Relaxed structures from a DFT study of these cases:
- off-center O on Si's site in NiSi (Pnma)
- interstitial O in NiSi (Pnma)
- off-center O on Ni's site in NiSi (Pnma)

They can include metastable forms and reference structures, such as a clean host or a free molecule. Learned potentials proposed many of the starting structures, and made any amorphous part.

A periodic cell (Ni96OSi96), relaxed in r2SCAN:
193
Lattice="-10.2237 10.0283 0 10.2237 10.0283 0 0 -10.0283 -11.1466" pbc="T T T"
Si 0.935 -5.859 -10.683
Si 0.935 -2.498 -10.683
Si 6.03 -2.509 -10.682
Si -4.192 0.818 -10.685
Si 0.88 0.806 -10.703
Si -9.344 0.865 -10.703
Si 6.032 0.853 -10.685
Si -4.193 4.18 -10.682
Si 0.892 4.164 -10.68
Si 0.892 7.535 -10.68
O -5.086 -4.178 -10.581
Si -4.168 -2.628 -10.636
Si 6.056 4.299 -10.636
Ni 2.524 -4.178 -10.091
Ni -2.573 -0.837 -10.086
Ni 2.531 -0.818 -10.098
Ni 7.619 -0.818 -10.098
Ni -7.751 -0.743 -10.146
Ni 2.473 2.414 -10.146
Ni -7.693 2.489 -10.098
Ni -2.604 2.49 -10.098
Ni 7.651 2.509 -10.086
Ni -2.592 5.85 -10.094
Ni 2.374 5.85 -10.126
Ni -2.463 -4.178 -10.048
Ni -0.036 -7.51 -9.408
Ni 0.001 -4.178 -9.412
Ni -5.098 -0.888 -9.442
Ni -0.036 -0.847 -9.408
Ni 5.08 -0.836 -9.418
Ni -5.144 2.507 -9.418
Ni -0.063 2.489 -9.418
Ni 5.126 2.559 -9.442
Ni -5.152 5.85 -9.417
Ni -0.086 5.85 -9.422
Ni -0.063 9.21 -9.418
Si 3.441 3.943 -8.873
Si 3.441 7.757 -8.873
Si -1.627 -5.846 -8.799
Si -1.627 -2.511 -8.799
Si 3.473 -2.498 -8.827
Si -6.727 0.836 -8.822
Si -1.642 0.829 -8.824
Si 3.497 0.835 -8.822
Si 8.581 0.842 -8.824
Si -6.751 4.17 -8.827
Si -1.656 4.167 -8.829
Si -1.656 7.532 -8.829
Ni 3.829 5.85 -8.045
Si 6.587 5.85 -7.99
Si 1.659 -4.178 -7.888
Si -3.431 -0.848 -7.888
Si 1.642 -0.84 -7.9
Si -8.582 2.511 -7.9
Si -3.471 2.507 -7.897
Si 1.622 2.492 -7.901
Si 6.793 2.52 -7.888
Si -3.478 5.85 -7.896
Si 1.579 5.85 -7.891
Si -3.471 9.193 -7.897
Si 1.622 9.207 -7.901
Ni 0.05 -5.846 -7.3
Ni 0.05 -2.511 -7.3
Ni -5.059 0.822 -7.31
Ni 0.036 0.832 -7.307
Ni 5.165 0.849 -7.31
Ni 5.197 4.049 -7.252
Ni -5.074 4.174 -7.309
Ni 0.031 4.177 -7.314
Ni -5.074 7.526 -7.309
Ni 0.031 7.523 -7.314
Ni 5.197 7.65 -7.252
Ni 0.036 10.868 -7.307
Ni -2.517 -2.561 -6.628
Ni 2.602 -2.501 -6.625
Ni -2.51 0.842 -6.628
Ni 2.591 0.825 -6.63
Ni 2.588 4.141 -6.607
Ni -7.622 4.172 -6.625
Ni -2.52 4.181 -6.627
Ni 7.707 4.233 -6.628
Ni -2.52 7.518 -6.627
Ni 2.588 7.558 -6.607
Ni -2.51 10.857 -6.628
Ni 2.591 10.875 -6.63
Si -0.908 -4.178 -6.03
Si -0.93 -0.847 -6.046
Si 4.205 -0.823 -6.042
Si -6.019 2.494 -6.042
Si -0.915 2.511 -6.037
Si 4.195 2.468 -5.99
Si -6.031 5.85 -6.044
Si -0.919 5.85 -6.034
Si -0.915 9.189 -6.037
Si 4.195 9.232 -5.99
Si -0.93 12.546 -6.046
Si 4.253 5.85 -5.922
Si 0.914 -2.503 -5.108
Si -4.184 0.837 -5.105
Si 0.904 0.84 -5.115
Si -4.204 4.18 -5.111
Si 0.915 4.182 -5.116
Si 6.037 4.155 -5.086
Si -4.204 7.52 -5.111
Si 0.915 7.518 -5.116
Si 6.037 7.544 -5.086
Si -4.184 10.863 -5.105
Si 0.904 10.86 -5.115
Si 0.914 14.203 -5.108
Ni -2.59 -0.835 -4.512
Ni 2.507 -0.821 -4.537
Ni -2.593 2.521 -4.522
Ni 2.509 2.5 -4.509
Ni -7.709 5.85 -4.513
Ni -2.602 5.85 -4.519
Ni 2.517 5.85 -4.5
Ni 7.631 5.85 -4.508
Ni -2.593 9.179 -4.522
Ni 2.509 9.2 -4.509
Ni -2.59 12.535 -4.512
Ni 2.507 12.52 -4.537
Ni -5.15 2.498 -3.856
Ni -5.167 5.85 -3.85
Ni -5.15 9.201 -3.856
Ni -0.053 -0.829 -3.847
Ni -0.04 2.516 -3.842
Ni 5.078 2.488 -3.811
Ni -0.034 5.85 -3.841
Ni 5.09 5.85 -3.813
Ni -0.04 9.183 -3.842
Ni 5.078 9.212 -3.811
Ni -0.053 12.529 -3.847
Ni -0.039 15.878 -3.843
Si -1.647 0.848 -3.256
Si -6.77 4.155 -3.279
Si -6.77 7.545 -3.279
Si 8.581 7.522 -3.25
Si -1.647 10.852 -3.256
Si -1.643 14.206 -3.25
Si 3.469 0.831 -3.246
Si -1.642 4.188 -3.244
Si 3.474 4.169 -3.242
Si -1.642 7.512 -3.244
Si 3.474 7.531 -3.242
Si 3.469 10.868 -3.246
Si -3.463 2.521 -2.331
Si 1.642 2.507 -2.323
Si -3.496 5.85 -2.33
Si 1.653 5.85 -2.31
Si 6.769 5.85 -2.307
Si -8.601 9.22 -2.346
Si -3.463 9.179 -2.331
Si 1.642 9.192 -2.323
Si 6.759 9.21 -2.31
Si -3.464 12.518 -2.31
Si 1.623 12.508 -2.346
Si 1.623 15.878 -2.316
Ni -5.09 4.138 -1.788
Ni -5.09 7.562 -1.788
Ni 0.028 0.853 -1.739
Ni 0.046 4.185 -1.738
Ni 5.158 4.17 -1.73
Ni 0.046 7.515 -1.738
Ni 5.158 7.53 -1.73
Ni -5.067 10.839 -1.734
Ni 0.028 10.847 -1.739
Ni 5.157 10.889 -1.734
Ni 0.036 14.204 -1.737
Ni 0.036 17.553 -1.737
Ni 7.706 7.534 -1.052
Ni -7.647 7.583 -1.061
Ni -2.513 10.842 -1.055
Ni -7.632 10.865 -1.06
Ni 2.591 10.863 -1.06
Ni 7.711 10.886 -1.055
Ni 2.577 14.145 -1.061
Ni -2.518 14.194 -1.052
Ni -2.537 4.207 -1.045
Ni 2.612 4.165 -1.049
Ni -2.537 7.492 -1.045
Ni 2.612 7.535 -1.049
Si -6.244 5.85 -0.72
Si -0.919 2.533 -0.468
Si -0.873 5.85 -0.468
Si 4.201 5.85 -0.471
Si -0.919 9.166 -0.468
Si 4.212 9.211 -0.469
Si 9.306 9.199 -0.469
Si -6.011 12.517 -0.469
Si -0.918 12.529 -0.469
Si -0.927 15.878 -0.48
Si -6 9.173 -0.448
Si 4.224 12.555 -0.448

A periodic cell (Ni96OSi95), relaxed in r2SCAN:
192
Lattice="-10.2237 10.0283 0 10.2237 10.0283 0 0 -10.0283 -11.1466" pbc="T T T"
Si 0.92 -5.843 -10.67
Si -4.2 -2.507 -10.671
Si 0.924 -2.507 -10.685
Si 6.043 -2.507 -10.725
Si -9.307 0.83 -10.677
Si -4.193 0.837 -10.681
Si 0.92 0.829 -10.67
Si 6.019 0.846 -10.671
Si -4.205 4.168 -10.671
Si 0.917 4.185 -10.677
Si 6.03 4.177 -10.681
Si 0.892 7.521 -10.722
Ni -2.593 -4.17 -10.078
Ni 2.525 -4.17 -10.096
Ni -7.714 -0.852 -10.103
Ni -2.593 -0.844 -10.078
Ni 2.525 -0.844 -10.096
Ni 7.628 -0.835 -10.108
Ni -7.712 2.5 -10.084
Ni -2.592 2.501 -10.092
Ni 2.512 2.514 -10.084
Ni 7.632 2.514 -10.092
Ni -2.595 5.849 -10.108
Ni 2.509 5.866 -10.103
Ni -0.029 -7.528 -9.408
Ni -0.042 -4.173 -9.405
Ni -5.147 -0.82 -9.425
Ni -0.042 -0.841 -9.405
Ni 5.077 -0.849 -9.426
Ni -5.159 2.503 -9.408
Ni -0.029 2.514 -9.408
Ni 5.064 2.511 -9.408
Ni 5.077 5.834 -9.425
Ni -5.147 5.863 -9.426
Ni -0.043 5.859 -9.427
Ni -0.043 9.184 -9.427
Si -1.641 -5.85 -8.822
Si -1.652 -2.507 -8.791
Si 3.467 -2.507 -8.817
Si -6.758 0.819 -8.826
Si -1.641 0.836 -8.822
Si 3.47 0.83 -8.83
Si 8.585 0.834 -8.831
Si -6.753 4.184 -8.83
Si -1.639 4.18 -8.831
Si 3.466 4.195 -8.826
Si -1.644 7.521 -8.834
Si 3.485 7.521 -8.832
Si 1.633 -4.178 -7.892
Si -3.495 -0.846 -7.864
Si 1.633 -0.836 -7.892
Si -8.561 2.479 -7.887
Si -3.473 2.513 -7.906
Si 1.662 2.535 -7.887
Si 6.75 2.501 -7.906
Si -3.472 5.856 -7.908
Si 1.646 5.868 -7.905
Si 6.729 5.86 -7.864
Si -3.472 9.187 -7.908
Si 1.646 9.175 -7.905
Ni 5.145 7.521 -7.357
Ni 0.061 -5.897 -7.323
Ni 0.033 -2.507 -7.275
Ni -5.079 0.843 -7.317
Ni 5.149 0.832 -7.312
Ni 0.061 0.883 -7.323
Ni -5.075 4.182 -7.312
Ni 0.044 4.189 -7.312
Ni 5.145 4.172 -7.317
Ni -5.076 7.521 -7.308
Ni 0.041 7.521 -7.314
Ni 0.044 10.853 -7.312
Ni -2.5 -2.507 -6.663
Ni -2.517 0.86 -6.65
Ni 7.706 4.154 -6.65
Ni 2.576 -2.507 -6.619
Ni 2.6 0.838 -6.631
Ni -7.624 4.176 -6.631
Ni -2.52 4.191 -6.635
Ni 2.624 4.224 -6.629
Ni -2.518 7.521 -6.633
Ni 2.626 7.521 -6.627
Ni 2.624 10.819 -6.629
Ni -2.52 10.852 -6.635
Si -0.896 -4.261 -6.051
Si -0.896 -0.753 -6.051
Si 4.187 -0.839 -6.038
Si -6.03 2.503 -6.046
Si -0.911 2.528 -6.034
Si 4.193 2.511 -6.046
Si -6.036 5.853 -6.038
Si -0.911 5.856 -6.036
Si 4.301 5.915 -5.99
Si 4.301 9.128 -5.99
Si -0.911 9.187 -6.036
Si -0.911 12.515 -6.034
Si 0.881 -2.507 -5.1
Si -4.227 0.845 -5.13
Si 0.921 0.854 -5.109
Si -4.205 4.186 -5.118
Si 0.938 4.2 -5.122
Si 5.996 4.169 -5.13
Si -4.2 7.521 -5.116
Si 0.935 7.521 -5.121
Si 0.938 10.842 -5.122
Si -4.205 10.857 -5.118
Si 0.921 14.188 -5.109
O 7.409 7.521 -4.713
Ni 2.503 -0.838 -4.522
Ni -2.579 -0.549 -4.457
Ni -2.598 2.54 -4.523
Ni 2.52 2.51 -4.522
Ni 7.645 5.563 -4.457
Ni -7.72 5.852 -4.522
Ni -2.594 5.852 -4.52
Ni 2.535 5.856 -4.526
Ni -2.594 9.191 -4.52
Ni 2.535 9.186 -4.526
Ni -2.598 12.502 -4.523
Ni 2.52 12.532 -4.522
Ni -0.057 -0.825 -3.852
Ni -0.057 15.868 -3.852
Ni -5.158 2.519 -3.843
Ni -0.021 2.539 -3.84
Ni 5.065 2.495 -3.843
Ni 5.024 5.754 -3.791
Ni -5.154 5.854 -3.842
Ni -0.028 5.859 -3.842
Ni -5.154 9.189 -3.842
Ni -0.028 9.184 -3.842
Ni 5.024 9.289 -3.791
Ni -0.021 12.503 -3.84
Si 8.519 7.521 -3.391
Si 3.461 0.828 -3.252
Si -6.762 4.186 -3.252
Si 3.54 7.521 -3.288
Si -1.612 0.929 -3.195
Si -1.632 4.192 -3.243
Si 3.473 4.166 -3.241
Si -6.759 7.521 -3.248
Si -1.636 7.521 -3.248
Si -1.632 10.851 -3.243
Si 3.473 10.877 -3.241
Si -1.612 14.113 -3.195
Si -3.475 2.528 -2.321
Si 1.654 2.516 -2.315
Si 6.73 5.774 -2.314
Si -3.473 5.852 -2.323
Si 1.663 5.864 -2.335
Si -8.601 9.183 -2.331
Si -3.473 9.19 -2.323
Si 1.663 9.178 -2.335
Si 6.73 9.268 -2.314
Si -3.475 12.514 -2.321
Si 1.654 12.527 -2.315
Si 1.623 15.888 -2.331
Ni 5.184 7.521 -1.764
Ni -0.011 17.55 -1.776
Ni 0.059 0.855 -1.719
Ni 5.141 4.127 -1.698
Ni -5.079 4.184 -1.734
Ni 0.05 4.195 -1.725
Ni -5.069 7.521 -1.734
Ni 0.045 7.521 -1.732
Ni 0.05 10.848 -1.725
Ni -5.079 10.859 -1.734
Ni 5.141 10.916 -1.698
Ni 0.059 14.188 -1.719
Ni 7.699 7.521 -1.154
Ni -7.63 7.521 -1.061
Ni 2.611 7.521 -1.061
Ni -7.633 10.849 -1.056
Ni 2.59 14.222 -1.056
Ni -2.513 4.192 -1.048
Ni 2.596 4.187 -1.047
Ni -2.521 7.521 -1.05
Ni -2.513 10.85 -1.048
Ni 2.596 10.856 -1.047
Ni 7.711 10.904 -1.023
Ni -2.512 14.167 -1.023
Si -6.025 5.853 -0.463
Si -0.912 5.859 -0.452
Si 4.21 5.851 -0.482
Si -6.025 9.189 -0.463
Si -0.912 9.183 -0.452
Si 4.21 9.192 -0.482
Si 9.298 9.195 -0.489
Si -0.926 15.876 -0.489
Si -0.901 2.526 -0.448
Si -6.04 12.512 -0.445
Si -0.901 12.517 -0.448
Si 4.183 12.559 -0.445
